DFT results

r2SCAN ΔSCF predicts that an O atom (of a hydroxyl; neighbours Zn at 2.01 Å (which has 4 O), Zn at 2.04 Å (4 O), Zn at 2.05 Å (4 O); H at 0.969 Å; 0.97 Å from the defect) at interstitial H (charge +1; as a hydroxyl; nearest metals Zn at 2.4 Å, Zn at 2.5 Å, Zn at 2.6 Å, Zn at 3.2 Å and Zn at 3.2 Å) in amorphous gallium zinc oxide with an atomic Ga:Zn ratio of 1:2 (remark: a learned potential made the glass; without the cell's charged background, about 0.2 eV higher per unit of positive charge) has an EB(O 1s) − ⟨EB(O 1s, defect-free film)⟩ of 1.77 eV.
r2SCAN ΔSCF on HSE06 geometries predicts that an O atom (bonded to 1 O at 1.46 Å and 2 Hf at 2.19 to 2.32 Å; 2.7 Å from the defect's centre; 3.9 Å into the amorphous HfO2 from the interface) at interstitial O (charge 0; 2.8 Å into the amorphous HfO2 from the interface) in a stack of amorphous In₃GaZn₂O₈ with an amorphous HfO₂ overlayer (remark: atoms' shifts narrowly missed their lab check; one small model of the interface; includes a wider rearrangement of the stack; atoms move off their sites; a final state kept from drawing electrons into an empty level) has an O 1s core-level shift (CLS) referenced to the same atom in the defect-free cell of 2.07 eV.
RPBE ΔSCF on r2SCAN+rVV10 geometries predicts that an O atom (bonded to C; one of 2 alike) of intact adsorbed Mo(CO)6 on adsorbate-free Ta (110) facet (coverage 0.81 per nm²) (remark: not checked against measurements; a charge-transfer final state, so the main line may lie higher) has a core-level shift (CLS) of O 1s, after addition of the surface's pre-adsorption work function, with respect to O bound to C in the free hexacarbonylmolybdenum(0) molecule of -2.65 eV.
r2SCAN ΔSCF gives an Ir-on-Ti substitution (Ir_Ti) in tetragonal strontium titanium oxide (charge -1, atom: O with 1 Ti at 1.88 Å, 1 Ir at 2.01 Å and 4 Sr at 2.68 to 2.85 Å, 2.0 Å from the defect) (remark: such values missed their lab check) a ΔEB(O 1s) relative to the same site in the perfect lattice of 0.47 eV, an O 1s XPS chemical shift vs. the mean of all oxygen sites in the defect-free crystal of 0.47 eV, an initial-state contribution to the O 1s core-level shift relative to the same site in the perfect crystal of 0.53 eV and a core-hole screening component of the oxygen 1s XPS chemical shift vs. the same crystallographic site in the defect-free crystal of -0.06 eV.
r2SCAN ΔSCF gives an O atom (of a hydroxyl; neighbours In at 2.16 Å (which has 6 O), In at 2.20 Å (6 O), In at 2.36 Å (6 O); H at 0.975 Å; 0.98 Å from the defect) at interstitial H (charge +1; as a hydroxyl; nearest metals In at 2.5 Å, Zn at 2.6 Å, In at 2.6 Å, Zn at 2.7 Å and Zn at 2.8 Å) in amorphous indium gallium zinc oxide with an atomic ratio of In:Ga:Zn = 2:1:3 (remark: a learned potential made the glass; without the cell's charged background, about 0.2 eV higher per unit of positive charge) an EB(O 1s) − ⟨EB(O 1s, defect-free film)⟩ of 1.61 eV.
r2SCAN ΔSCF on HSE06 geometries predicts that an O atom (bonded to 3 Al at 1.79 to 1.98 Å; 2.0 Å from the defect's centre; 2.5 Å into the amorphous Al2O3 from the interface) at an O vacancy (charge +2; 3.8 Å into the amorphous Al2O3 from the interface) in a stack of Al₂O₃-covered Si(001) (remark: atoms' shifts narrowly missed their lab check; one small model of the interface; includes a wider rearrangement of the stack; an unsure alignment) has an O 1s core-level shift (CLS) referenced to the same atom in the defect-free cell of 0.57 eV.
HSE06 ΔSCF on r2SCAN geometries predicts that an O atom (neighbours Ga at 1.86 Å (which has 4 O), In at 2.09 Å (5 O), In at 2.22 Å (5 O); 2.57 Å from the defect) at an O vacancy (charge 0; the missing O was bonded to 3 In and 1 Ga; nearest metals Ga at 1.6 Å, In at 2.0 Å, In at 2.3 Å, In at 2.7 Å and Ga at 3.4 Å) in amorphous indium gallium oxide with an atomic In:Ga ratio of 3:1 (remark: not checked against measurements; a learned potential made the glass; it may ionize in a larger cell) has an EB(O 1s) − ⟨EB(O 1s, defect-free film)⟩ of 0.01 eV.
LAK ΔSCF on r2SCAN geometries gives an O atom (neighbours Ga at 1.90 Å (which has 5 O), Ga at 1.95 Å (6 O), Zn at 1.97 Å (4 O); 2.69 Å from the defect) at interstitial H (charge -1; as H on metal; nearest metals Ga at 1.5 Å, Zn at 2.0 Å, Ga at 3.0 Å, Ga at 3.3 Å and Ga at 3.3 Å) in amorphous gallium zinc oxide with an atomic Ga:Zn ratio of 5:1 (remark: not checked against measurements; a learned potential made the glass; usually not the lowest form at this charge; includes a lasting rearrangement of the glass; without the cell's charged background, about 0.2 eV higher per unit of positive charge) an EB(O 1s) − ⟨EB(O 1s, defect-free film)⟩ of -1.32 eV.
HSE06 ΔSCF on r2SCAN geometries predicts that an O atom (neighbours Zn at 1.91 Å (which has 3 O), Ga at 2.00 Å (5 O), In at 2.20 Å (7 O), In at 2.55 Å (5 O); 2.71 Å from the defect) at an O vacancy with one H 2.5 Å away (charge -1; as H on metal; the missing O was bonded to 3 In; the metals nearest to the vacant site are In at 1.9 Å, In at 2.2 Å, In at 2.4 Å, In at 2.5 Å and Ga at 3.6 Å) in amorphous indium gallium zinc oxide with an atomic ratio of In:Ga:Zn = 5:1:6 (remark: not checked against measurements; a learned potential made the glass; it may ionize in a larger cell; metals trap two of the electrons, and in HSE06 such forms are almost never as stable as charge +1; includes a lasting rearrangement of the glass; without the cell's charged background, about 0.2 eV higher per unit of positive charge) has an EB(O 1s) − ⟨EB(O 1s, defect-free film)⟩ of 0.09 eV.
HSE06 ΔSCF on r2SCAN geometries predicts that an Os-on-Hf substitution (Os_Hf) in baddeleyite-type hafnium dioxide (charge -2, atom: O with 3 Hf at 2.12 to 2.23 Å and 1 Os at 2.33 Å, 2.3 Å from the defect) (remark: such values missed their lab check) has a ΔEB(O 1s) relative to the same site in the perfect lattice of -0.92 eV and an O 1s XPS chemical shift vs. the mean of all oxygen sites in the defect-free crystal of -0.66 eV.
RPBE ΔSCF on r2SCAN+rVV10 geometries gives an O atom (bonded to C, and to Mo of the surface) of intact adsorbed Cr(CO)6 on adsorbate-free Mo (110) facet (coverage 0.89 per nm²) (remark: not checked against measurements) an O 1s BE shift (after adding the work function of the surface without adsorbates, reference: O attached to C in Cr(CO)₆ vapor) of -4.65 eV.
HSE06 ΔSCF on r2SCAN geometries gives Hf on La's site next to a vacancy of La in hexagonal La2O3 (P-3m1) (charge 0, on the O site with 4 La at 2.37 to 2.45 Å, atom: O with 3 La at 2.28 to 2.32 Å, 2.5 Å from the defect) (remark: such values missed their lab check) a ΔEB(O 1s) relative to the same site in the perfect lattice of -0.47 eV and an O 1s XPS chemical shift vs. the mean of all oxygen sites in the defect-free crystal of -0.34 eV.
r2SCAN ΔSCF on HSE06 geometries predicts that an O atom (bonded to 2 Si at 1.65 to 1.67 Å with an angle of 170°; 1.4 Å from the defect's centre; 2.5 Å into the amorphous Si4O5N2 from the interface) at an O vacancy with added F (charge 0; spin moment 1 μB; 2.1 Å into the amorphous Si4O5N2 from the interface) in a stack of Si₄O₅N₂-covered Si(001) (remark: atoms' shifts narrowly missed their lab check; one small model of the interface; the mean of any spin-split line) has an O 1s core-level shift (CLS) referenced to the same atom in the defect-free cell of 0.16 eV.
HSE06 ΔSCF on r2SCAN geometries predicts that an O atom (neighbours Zn at 1.93 Å (which has 5 O), Ga at 1.94 Å (3 O), Zn at 2.10 Å (4 O), Zn at 2.10 Å (4 O); 3.27 Å from the defect) at an O vacancy (charge 0; the missing O was bonded to 2 Ga and 2 Zn; nearest metals Zn at 1.5 Å, Ga at 1.5 Å, Zn at 2.3 Å, Ga at 2.3 Å and Ga at 3.5 Å) in amorphous indium gallium zinc oxide with an atomic ratio of In:Ga:Zn = 1:3:2 (remark: not checked against measurements; a learned potential made the glass) has an EB(O 1s) − ⟨EB(O 1s, defect-free film)⟩ of -0.44 eV.
PBEsol ΔSCF on r2SCAN geometries gives an O atom (bonded to 2 Hf at 1.92 to 2.01 Å with an angle of 130°; 2.6 Å from the defect's centre; 4.2 Å into the amorphous HfO2 from the electrode's outer plane) at F on O's site (2.0 Å into the amorphous HfO2 from the electrode's outer plane) in a stack of TiN(001)/a-HfO₂/TiN(001) stack (remark: atoms' shifts narrowly missed their lab check; one small model of the interface; the stack has a lower, rebuilt form) an O 1s core-level shift (CLS) referenced to the same atom in the defect-free cell of 0.18 eV, an initial-state term of ΔEB(O 1s) relative to the same atom in the defect-free model of 0.13 eV and a final-state contribution to the O 1s core-level shift relative to the same atom without the defect of 0.05 eV.
HSE06 ΔSCF gives an O atom (bonded to 3 Zr at 2.00 to 2.22 Å; 2.2 Å from the defect's centre; 5.2 Å into the amorphous Hf0.5Zr0.5O2 from the interface) at an O vacancy (charge -2; 5.6 Å into the amorphous Hf0.5Zr0.5O2 from the interface) in a stack of amorphous Hf0.5Zr0.5O2 on amorphous SiO2 (remark: atoms' shifts narrowly missed their lab check; one small model of the interface; includes a wider rearrangement of the stack) an O 1s core-level shift (CLS) referenced to the same atom in the defect-free cell of -0.56 eV.